First-principles data

We ran scalar-relativistic r2SCAN on the sulfur–osmium neutral-atom pair in isolation (lowest electronic state found) and found that its energy of the next electron configuration found above the lowest (0.35 Å apart) is 0.49 eV, its energy of the next electron configuration found above the lowest (0.6 Å apart) is 0.16 eV, its energy of the next electron configuration found above the lowest (0.7 Å apart) is 0.05 eV, its energy of the next electron configuration found above the lowest (1 Å apart) is 0.03 eV, its energy of the next electron configuration found above the lowest (1.1 Å apart) is 0.16 eV and its energy of the next electron configuration found above the lowest (1.4 Å apart) is 0.85 eV.
We ran r2SCAN-D4//ωB97X-D3(BJ) on the gas-phase ion-pair formation e⁻ + C2F5COF → C2F5⁺ + FCO⁻ (much stretched) + e⁻ (parent molecule: pentafluoropropionyl fluoride) (remark: not checked against measurements) and found that its thermochemical threshold energy at 0 K is 10.62 eV.
We ran PBE0-D3(BJ)//ωB97X-D3(BJ) on the gas-phase DI process e⁻ + RhH(PF$_{3}$)$_{3}$ → 2e⁻ + RhH(PF$_{3}$)$_{2}$⁺ + PF$_{3}$ (remark: not checked against measurements) and found that its thermochemical threshold energy at 0 K is 9.71 eV.
We ran CCSD(T)//ωB97X-D3(BJ) on the gas-phase dissociative electron attachment e⁻ + TiCl2Br → TiClBr + Cl⁻ (remark: not checked against measurements) and found that its thermochemical threshold energy at 0 K is 1.01 eV.
We ran dielectric-dependent range-separated hybrid r2SCAN on N_W defect in a free-standing WSi$_{2}$N$_{4}$ monolayer (remark: such values missed their lab check) and found that its transition level above valence band (-1/-2) is 2.87 eV, its transition level below conduction band (-1/-2) is 0.39 eV and its transition level relative to the vacuum level (-1/-2) is -2.92 eV.
When the initial uptake of SiH4 with no inhibitor on bare (100) face of silicon (asymmetric dimers, p(2×2) periodicity) versus noncrystalline HfO$_{2}$ carrying 6.7 OH groups per square nanometre (precursor at 10 Pa) is calculated with transition-state theory on rev-vdW-DF2//r2SCAN+rVV10 (no better than guessing on published processes) (remark: this method missed its lab check on sticking probabilities; first steps on ideal surfaces, not a film's selectivity; one patch of a glass that a learned potential made; the limits are for a further step that takes 1 s or no time; this approach missed its lab check on selectivity), the lower limit of log10 of the uptake rate on bare Si over that on HfO2 (600 °C) is 1.9 and the upper limit of log10 of the uptake rate on bare Si over that on HfO2 (600 °C) is 3.4.
We ran HSE06 on r2SCAN geometries on an O atom (bonded to 4 Zn at 1.92 to 2.18 Å) in amorphous gallium-zinc oxide (1:5 Ga:Zn) (defect-free, quenched sample 2) (remark: such values missed their lab check; a learned potential made the glass) and found that its quadrupole coupling C_Q of ¹⁷O is -1.86 MHz.
We ran rev-vdW-DF2 on SiCl$_{2}$N(CH$_{3}$)$_{2}$(ads) → N(CH$_{3}$)$_{2}$(ads) + SiCl$_{2}$(ads) on TaSi$_{2}$(10$\bar{1}$2) with Si termination (remark: this method missed its lab check; the barrier may be far too high, as the path may not begin at the reactant's lowest pose) and found that its activation barrier from the adsorbed reactant is 0.87 eV.
We ran transition-state theory on optB88-vdW//r2SCAN+rVV10 on the reaction [C2H3O2]* + MoOF4 → F* + [C2H3O2]MoOF3* at a full inhibitor layer of acetic acid (bound by AcOH → C2H3O2* + ½ H2; 5.6 per nm²) on clean (100)-oriented TiN surface (1.78 nm² cell, gas at 10 Pa) (remark: not checked against measurements; each molecule is taken to wait as the bound ion; its electronic state is in doubt; the adsorbed precursor is ionized, so this holds only at about one per cell; the product can fall back, so it assumes a further step that takes 1 s; with estimated vibrations) and found that its log10 of the net rate per site in s⁻¹, ignoring competing reactions (250 °C) is -3.8, its log10 of the net rate per site in s⁻¹, ignoring competing reactions (400 °C) is -6.1 and its log10 of the net rate per site in s⁻¹, ignoring competing reactions (550 °C) is -7.5.
We ran transition-state theory on rev-vdW-DF2//r2SCAN+rVV10 on the reaction Hf(NMe2)4 → Hf(NMe2)3* + NMe2* (Hf(NMe2)4 = tetrakis(dimethylamido)hafnium) at a full inhibitor layer of acetylacetone (enol) (bound by Hacac + OH* → C5H7O2* + H2O; 2.8 per nm²) on OH-covered Cu$_{2}$O(100) (5.6 bridging OH per nm²), a model for native Cu oxide (1.43 nm² cell, gas at 10 Pa) (remark: not checked against measurements; a higher saddle may lie on the way; an unconfirmed saddle; in the adsorbed product the ligand only bridges to the surface; the product can fall back, so it assumes a further step that takes 1 s; with estimated vibrations) and found that its log10 of the net rate per site in s⁻¹, ignoring competing reactions (150 °C) is -45.7, its log10 of the net rate per site in s⁻¹, ignoring competing reactions (250 °C) is -40.5 and its log10 of the net rate per site in s⁻¹, ignoring competing reactions (350 °C) is -37.0.
We ran r2SCAN + Boltzmann transport with a constant relaxation time on Heusler LiAg$_{2}$In (r2SCAN structure) (remark: this method missed its lab check on Hall coefficients for a constant mean free path) and found that its ordinary weak-field Hall coefficient at 295 K (negative if electron-like) is 0.654 ×10⁻¹⁰ m³/C.
We ran LAK on r2SCAN geometries on an In atom (neighbours O at 2.11, 2.17, 2.17, 2.18, 2.29 and 2.32 Å; nearest metal Zn at 3.25 Å; 5.1 Å from the defect) at an O vacancy (charge +1; the missing O was bonded to 3 In and 1 Zn; nearest metals In at 1.9 Å, In at 2.1 Å, In at 2.7 Å, Zn at 2.7 Å and In at 3.6 Å) in amorphous In-Ga-Zn oxide (In:Ga:Zn = 5:1:3) (remark: not checked against measurements; a learned potential made the glass; it may ionize in a larger cell; the isotropic part lacks core polarization; this form is never the stable one in HSE06) and found that its isotropic ¹¹⁵In hyperfine coupling is 61.3 MHz, its principal ¹¹⁵In hyperfine value (smallest in size) is 59.0 MHz, its principal ¹¹⁵In hyperfine value (middle in size) is 59.2 MHz and its principal ¹¹⁵In hyperfine value (largest in size) is 65.6 MHz.
When the gas-phase reaction Ga(allyl)Me2 → GaMe2 + allyl is calculated with PBE0-D3(BJ) (remark: not checked against measurements), the bond dissociation enthalpy at 298 K is 239.4 kJ/mol and the reaction entropy at 298 K and 1 bar is 160 J/(mol K).
We ran rev-vdW-DF2 on SiCl$_{3}$N(C(CH$_{3}$)(NCH$_{3}$))(CH$_{3}$)(a) fragmentation to SiCl$_{2}$N(C(CH$_{3}$)(NCH$_{3}$))(CH$_{3}$)(a) + Cl(a) on (111)-oriented NiSi$_{2}$ with a terminating layer of Si (remark: the saddle is mainly another motion than the bond's breaking) and found that its Si-Cl distance in the transition state (breaking bond) is 2.07 Å, its magnitude of the transition state's imaginary frequency (rigid slab) is 77 cm-1, its net Bader charge on the adsorbate in the transition state is -0.40 e and its zero-point correction to the forward barrier is -0.03 eV.
We ran r2SCAN+rVV10 on wurtzite AlN with Be on 8.33% of the cation sites and Ti on 8.33% of the cation sites (stress-free, one quasi-random Al40Be4Ti4N48 cell) (remark: this method missed its lab check) and found that its optical permittivity perpendicular to c is 4.61 and its optical permittivity along c is 4.97.
When an O atom (bonded to 3 In and 1 Zn; 3.89 Å from the defect) at interstitial H (charge +1; as a hydroxyl; nearest metals Zn at 2.3 Å, Zn at 2.4 Å, In at 2.6 Å, In at 2.6 Å and In at 2.8 Å) in amorphous mixed oxide of indium, gallium and zinc in the atomic proportions 3:1:2 is calculated with HSE06 on r2SCAN geometries (remark: such values missed their lab check; a learned potential made the glass), the quadrupole coupling C_Q of ¹⁷O is -2.26 MHz.